First-principles data

At the HSE06 level, MgCd2HgTe4 in P3m1, #156 (P3m1 order with 10% unlike pairs) shows a V/N of 35.0 A^3/atom.
According to CHGNet 0.3.0 (machine-learned potential), Fe2Co3 in P3m1, #156 has a V/N of 10.9 A^3/atom.
At the MACE-MPA-0 (machine-learned potential) level, Mn5Ni7 in Cmmm shows a formation energy from the elements of -0.03 eV atom⁻¹.
According to LDA, Fe2WCSn in P4/mmm, #123 (+1% biaxial strain in the (001) plane) has a V/N of 12.4 A^3/atom.